Calculations on AuO<sub>2</sub>Sr (C2/m) with DFT-r2SCAN yield a square root of the per-axis mean-square displacement (MSD) of Sr at 0 K of 0.042 angstrom, a square root of the per-axis mean-square displacement (MSD) of Au at 0 K of 0.033 angstrom and a square root of the per-axis mean-square displacement (MSD) of O at 0 K of 0.058 angstrom.

With r2SCAN+rVV10, we obtain for GdS<sub>2</sub>Tl (R-3m) a square root of the per-axis mean-square displacement (MSD) of Tl at 0 K of 0.045 angstrom, a square root of the per-axis mean-square displacement (MSD) of Gd at 0 K of 0.035 angstrom and a square root of the per-axis mean-square displacement (MSD) of S at 0 K of 0.053 angstrom.

Calculations on FeB-type LaSi (Pnma) with DFT-r2SCAN yield a square root of the per-axis mean-square displacement (MSD) of La at 0 K of 0.036 angstrom and a square root of the per-axis mean-square displacement (MSD) of Si at 0 K of 0.053 angstrom.

With DFT-r2SCAN, we obtain for Co2Ge (Pnma) a square root of the per-axis mean-square displacement (MSD) of Co at 0 K of 0.041 angstrom and a square root of the per-axis mean-square displacement (MSD) of Ge at 0 K of 0.038 angstrom.

With DFT-r2SCAN, we obtain for F<sub>2</sub>La<sub>2</sub>OSe (P6<sub>3</sub>/m) a square root of the per-axis mean-square displacement (MSD) of La at 0 K of 0.033 angstrom, a square root of the per-axis mean-square displacement (MSD) of O at 0 K of 0.057 angstrom, a square root of the per-axis mean-square displacement (MSD) of Se at 0 K of 0.043 angstrom and a square root of the per-axis mean-square displacement (MSD) of F at 0 K of 0.062 angstrom.

With DFT-r2SCAN, we obtain for Mn2As (P4/nmm) a square root of the per-axis mean-square displacement (MSD) of Mn at 0 K of 0.048 angstrom and a square root of the per-axis mean-square displacement (MSD) of As at 0 K of 0.041 angstrom.

With DFT-r2SCAN, we obtain for BiO<sub>6</sub>PdSb (P312) a square root of the per-axis mean-square displacement (MSD) of Bi at 0 K of 0.032 angstrom, a square root of the per-axis mean-square displacement (MSD) of Pd at 0 K of 0.030 angstrom, a square root of the per-axis mean-square displacement (MSD) of Sb at 0 K of 0.030 angstrom and a square root of the per-axis mean-square displacement (MSD) of O at 0 K of 0.056 angstrom.

With DFT-r2SCAN, we obtain for CaCu<sub>3</sub>Ga<sub>2</sub>O<sub>12</sub>Sb<sub>2</sub> (Pn-3) a square root of the per-axis mean-square displacement (MSD) of Ca at 0 K of 0.050 angstrom, a square root of the per-axis mean-square displacement (MSD) of Cu at 0 K of 0.038 angstrom, a square root of the per-axis mean-square displacement (MSD) of Ga at 0 K of 0.035 angstrom, a square root of the per-axis mean-square displacement (MSD) of Sb at 0 K of 0.027 angstrom and a square root of the per-axis mean-square displacement (MSD) of O at 0 K of 0.053 angstrom.

Calculations on MnHf4(PO4)6 (R-3) with r2SCAN+U yield a square root of the per-axis mean-square displacement (MSD) of Mn at 0 K of 0.053 angstrom, a square root of the per-axis mean-square displacement (MSD) of Hf at 0 K of 0.029 angstrom, a square root of the per-axis mean-square displacement (MSD) of P at 0 K of 0.039 angstrom and a square root of the per-axis mean-square displacement (MSD) of O at 0 K of 0.061 angstrom.

With DFT-r2SCAN, we obtain for AlBa<sub>3</sub>HO<sub>4</sub> (Pnma) a square root of the per-axis mean-square displacement (MSD) of Ba at 0 K of 0.037 angstrom, a square root of the per-axis mean-square displacement (MSD) of Al at 0 K of 0.044 angstrom, a square root of the per-axis mean-square displacement (MSD) of O at 0 K of 0.065 angstrom and a square root of the per-axis mean-square displacement (MSD) of H at 0 K of 0.158 angstrom.

Calculations on AsBiOSr<sub>4</sub> (I4mm) with r2SCAN+rVV10 yield a square root of the per-axis mean-square displacement (MSD) of Sr at 0 K of 0.046 angstrom, a square root of the per-axis mean-square displacement (MSD) of Bi at 0 K of 0.036 angstrom, a square root of the per-axis mean-square displacement (MSD) of As at 0 K of 0.046 angstrom and a square root of the per-axis mean-square displacement (MSD) of O at 0 K of 0.061 angstrom.

Calculations on BiCoO<sub>6</sub>Se (P-31c) with r2SCAN+U yield a square root of the per-axis mean-square displacement (MSD) of Bi at 0 K of 0.032 angstrom, a square root of the per-axis mean-square displacement (MSD) of Co at 0 K of 0.034 angstrom, a square root of the per-axis mean-square displacement (MSD) of Se at 0 K of 0.031 angstrom and a square root of the per-axis mean-square displacement (MSD) of O at 0 K of 0.054 angstrom.

With DFT-r2SCAN, we obtain for ScAgGe (P-62m) a square root of the per-axis mean-square displacement (MSD) of Sc at 0 K of 0.047 angstrom, a square root of the per-axis mean-square displacement (MSD) of Ag at 0 K of 0.040 angstrom and a square root of the per-axis mean-square displacement (MSD) of Ge at 0 K of 0.040 angstrom.

With DFT-r2SCAN, we obtain for HgP<sub>2</sub> (Pna2<sub>1</sub>) a square root of the per-axis mean-square displacement (MSD) of Hg at 0 K of 0.041 angstrom and a square root of the per-axis mean-square displacement (MSD) of P at 0 K of 0.049 angstrom.

Calculations on GaO<sub>6</sub>ScTe (P-31c) with DFT-r2SCAN yield a square root of the per-axis mean-square displacement (MSD) of Sc at 0 K of 0.041 angstrom, a square root of the per-axis mean-square displacement (MSD) of Ga at 0 K of 0.036 angstrom, a square root of the per-axis mean-square displacement (MSD) of Te at 0 K of 0.027 angstrom and a square root of the per-axis mean-square displacement (MSD) of O at 0 K of 0.052 angstrom.

With r2SCAN+rVV10, we obtain for CdInPS (R3m) a square root of the per-axis mean-square displacement (MSD) of Cd at 0 K of 0.046 angstrom, a square root of the per-axis mean-square displacement (MSD) of In at 0 K of 0.041 angstrom, a square root of the per-axis mean-square displacement (MSD) of P at 0 K of 0.050 angstrom and a square root of the per-axis mean-square displacement (MSD) of S at 0 K of 0.053 angstrom.

Calculations on AgAlSe2 (P3m1) with DFT-r2SCAN yield a square root of the per-axis mean-square displacement (MSD) of Ag at 0 K of 0.072 angstrom, a square root of the per-axis mean-square displacement (MSD) of Al at 0 K of 0.055 angstrom and a square root of the per-axis mean-square displacement (MSD) of Se at 0 K of 0.042 angstrom.

With DFT-r2SCAN, we obtain for BaAgAuS2 (Cmme) a square root of the per-axis mean-square displacement (MSD) of Ag at 0 K of 0.053 angstrom, a square root of the per-axis mean-square displacement (MSD) of Ba at 0 K of 0.045 angstrom, a square root of the per-axis mean-square displacement (MSD) of Au at 0 K of 0.041 angstrom and a square root of the per-axis mean-square displacement (MSD) of S at 0 K of 0.058 angstrom.

With DFT-r2SCAN, we obtain for Ga<sub>2</sub>O<sub>7</sub>SiSr<sub>2</sub> (P2<sub>1</sub>) a square root of the per-axis mean-square displacement (MSD) of Sr at 0 K of 0.041 angstrom, a square root of the per-axis mean-square displacement (MSD) of Ga at 0 K of 0.038 angstrom, a square root of the per-axis mean-square displacement (MSD) of Si at 0 K of 0.042 angstrom and a square root of the per-axis mean-square displacement (MSD) of O at 0 K of 0.058 angstrom.

Calculations on F<sub>6</sub>FeGa (R-3) with r2SCAN+U yield a square root of the per-axis mean-square displacement (MSD) of Fe at 0 K of 0.039 angstrom, a square root of the per-axis mean-square displacement (MSD) of Ga at 0 K of 0.037 angstrom and a square root of the per-axis mean-square displacement (MSD) of F at 0 K of 0.062 angstrom.

Calculations on Al<sub>2</sub>Cl<sub>8</sub>Ni (C2/c) with r2SCAN+U+rVV10 yield a square root of the per-axis mean-square displacement (MSD) of Ni at 0 K of 0.051 angstrom, a square root of the per-axis mean-square displacement (MSD) of Al at 0 K of 0.057 angstrom and a square root of the per-axis mean-square displacement (MSD) of Cl at 0 K of 0.064 angstrom.

Calculations on CoFe<sub>2</sub> (Cmmm) with DFT-r2SCAN yield a square root of the per-axis mean-square displacement (MSD) of Fe at 0 K of 0.037 angstrom and a square root of the per-axis mean-square displacement (MSD) of Co at 0 K of 0.037 angstrom.

Calculations on Ni5SnO4(BO3)2 (Pnma) with r2SCAN+U yield a square root of the per-axis mean-square displacement (MSD) of Ni at 0 K of 0.038 angstrom, a square root of the per-axis mean-square displacement (MSD) of Sn at 0 K of 0.030 angstrom, a square root of the per-axis mean-square displacement (MSD) of B at 0 K of 0.050 angstrom and a square root of the per-axis mean-square displacement (MSD) of O at 0 K of 0.052 angstrom.

With r2SCAN+U, we obtain for NiO<sub>4</sub>Se (Cmcm) a square root of the per-axis mean-square displacement (MSD) of Ni at 0 K of 0.041 angstrom, a square root of the per-axis mean-square displacement (MSD) of Se at 0 K of 0.034 angstrom and a square root of the per-axis mean-square displacement (MSD) of O at 0 K of 0.057 angstrom.

With DFT-r2SCAN, we obtain for CrSbS (P213) a square root of the per-axis mean-square displacement (MSD) of Cr at 0 K of 0.042 angstrom, a square root of the per-axis mean-square displacement (MSD) of Sb at 0 K of 0.035 angstrom and a square root of the per-axis mean-square displacement (MSD) of S at 0 K of 0.048 angstrom.

Calculations on P<sub>2</sub>Ru<sub>2</sub>Y (I4/mmm) with DFT-r2SCAN yield a square root of the per-axis mean-square displacement (MSD) of Y at 0 K of 0.039 angstrom, a square root of the per-axis mean-square displacement (MSD) of Ru at 0 K of 0.032 angstrom and a square root of the per-axis mean-square displacement (MSD) of P at 0 K of 0.043 angstrom.

Calculations on F<sub>4</sub>FeZn (Cmmm) with r2SCAN+U yield a square root of the per-axis mean-square displacement (MSD) of Zn at 0 K of 0.043 angstrom, a square root of the per-axis mean-square displacement (MSD) of Fe at 0 K of 0.043 angstrom and a square root of the per-axis mean-square displacement (MSD) of F at 0 K of 0.064 angstrom.

With DFT-r2SCAN, we obtain for BaIn<sub>2</sub>Ir (Cmcm) a square root of the per-axis mean-square displacement (MSD) of Ba at 0 K of 0.041 angstrom, a square root of the per-axis mean-square displacement (MSD) of Ir at 0 K of 0.035 angstrom and a square root of the per-axis mean-square displacement (MSD) of In at 0 K of 0.040 angstrom.

Calculations on BaCaV2O7 (No. 62) with DFT-r2SCAN yield a square root of the per-axis mean-square displacement (MSD) of Ba at 0 K of 0.042 angstrom, a square root of the per-axis mean-square displacement (MSD) of Ca at 0 K of 0.051 angstrom, a square root of the per-axis mean-square displacement (MSD) of V at 0 K of 0.042 angstrom and a square root of the per-axis mean-square displacement (MSD) of O at 0 K of 0.067 angstrom.

With DFT-r2SCAN, we obtain for B<sub>6</sub>HfO<sub>18</sub>Sr<sub>7</sub> (R-3) a square root of the per-axis mean-square displacement (MSD) of Sr at 0 K of 0.043 angstrom, a square root of the per-axis mean-square displacement (MSD) of Hf at 0 K of 0.029 angstrom, a square root of the per-axis mean-square displacement (MSD) of B at 0 K of 0.054 angstrom and a square root of the per-axis mean-square displacement (MSD) of O at 0 K of 0.063 angstrom.

Calculations on CaMnO<sub>3</sub> (R-3) with r2SCAN+U yield a square root of the per-axis mean-square displacement (MSD) of Ca at 0 K of 0.047 angstrom, a square root of the per-axis mean-square displacement (MSD) of Mn at 0 K of 0.035 angstrom and a square root of the per-axis mean-square displacement (MSD) of O at 0 K of 0.055 angstrom.

Calculations on Ca<sub>2</sub>MgSb<sub>2</sub> (Cmc2<sub>1</sub>) with r2SCAN+rVV10 yield a square root of the per-axis mean-square displacement (MSD) of Ca at 0 K of 0.058 angstrom, a square root of the per-axis mean-square displacement (MSD) of Mg at 0 K of 0.061 angstrom and a square root of the per-axis mean-square displacement (MSD) of Sb at 0 K of 0.042 angstrom.